Calculated properties

Compound, Symmetry, Theory, Result
orthorhombic Li3CuMn8O16, Pmm2, r²SCAN+U, G 65 GPa; elastic modulus (E) 168 GPa
monoclinic In4C4PH12ClF12, Cm, DFT (r2SCAN), net magnetization 0.00 Bohr magnetons per atom